Simulation summary

Within HSE03, CoAg₂Cu₂Al₅ [Cm, No. 8] is found to have a D(E) averaged from about 0.2 eV below to about 0.2 eV above EF of 0.234 states/eV per atom.